Calculated properties

## BiSbSSe2 [P2/m, monoclinic]
LDA results
formation energy: -0.32 eV per atom

## Sr2BN2F [Pnma]
GAM results
calculated largest gap near EF: 2.679 eV
calculated HOMO-LUMO energy gap ΔEHL: 2.679 eV

## Al2Hf6N(111) surface [Fm-3m, cubic], 15.0 Å film
GGA-PBEsol results
work function φ: 4.28 eV

## In2Ga3P4As [Cm], (010) surface, 4.0 Å film
HISS+SOC results
E_vac − E_VBM: 6.12 eV

## Ag6Pt7(10-11) surface [R-3m, rhombohedral], 4.5 Å film
HISS results
work function φ: 4.77 eV

## AlCr [P4/nmm, tetragonal], neutral missing Cr atom (VCr), 32-atom cell
GGA-PBEsol results
electronic density of states near the Fermi level (within about 0.4 eV): 0.593 states/eV per atom
spin polarisation in the vicinity of the Fermi level: 1.04 %
cell spin magnetic moment: 0.659 μB
largest atomic spin magnetic moment: 0.304 μB

## BiLuO4 [C2/c, monoclinic], S incorporated on the O sublattice (SO) (3-fold site), 1 in 16
LAK results
remark: doubtful: it includes the strain energy of another functional's geometry
substitutional energy: 3.30 eV

## Sn2HgBi2 [P-1], (100) surface, 17.6 Å film
PET-OMAD-S (machine-learned potential) results
surface energy γ: 0.39 J/m2

## NiRh3 [Pmmm, orthorhombic], neutral Rh-on-Ni antisite (RhNi), 32-atom cell
r²SCAN results
average outward relaxation of the first-neighbor shell around the defect: 0.019 Å
largest atomic shift in the host crystal: 0.028 Å

## Y3Si4 [Cmcm, orthorhombic], Ge incorporated on the Si sublattice (GeSi) (next to 2 Si), 1 in 16
GGA-PBEsol results
substitutional energy: -0.04 eV

## Al8Cu3Ag2(110) surface [Cmmm, orthorhombic], 13.7 Å film
r²SCAN+SOC results
calculated energy gap: 0.00 eV

## Mo3TaS7Te [P3m1, trigonal]
HSE12s results
electronic density of states near the Fermi level (within about 0.4 eV): 0.182 states/eV per atom

## In4PtMg [I4/mcm, tetragonal]
r²SCAN results
cell parameter a: 6.940 Å
unit-cell parameter c: 11.03 Å

## Al3CoRh2(110) surface [P4/mmm, tetragonal], 8.3 Å film
HISS results
calculated energy gap: 0.00 eV

## Al5RhCa [P4/mmm, tetragonal], Zr incorporated on the Ca sublattice (ZrCa), 1 in 4
r²SCAN results
cell parameter a: 4.260 Å
unit-cell parameter c: 6.841 Å
mean dopant–neighbour distance over the 12 closest atoms: 2.953 Å
lattice volume change on a per-atom basis: -2.058 %

## TaCaN2(10-10) surface [R-3m, rhombohedral], 4.5 Å film
r²SCAN+SOC results
electronic density of states near the Fermi level (within about 0.2 eV): 0.349 states/eV per atom